Task: estimate the DFT-PBE result for fluorite-type nickel disilicide(111) surface (6.2 Å film) (remark: doubtful: it includes the strain energy of another functional's geometry).
Answer: γ_surf 1.08 J/m^2

Task: estimate the DFT-PBE result for the (010) surface of SrTaNO2 [Pmc21] (17.2 Å film).
Answer: EA 3.98 eV